{"formula": "Pb3CuSiSe4Br3", "sg": "P63", "xc": "r2SCAN", "volume [Å³ per atom]": 28}
{"formula": "Ti2Fe4GeSi", "sg": "P4/mmm, tetragonal", "xc": "r2SCAN", "volume [Å³ per atom]": 12}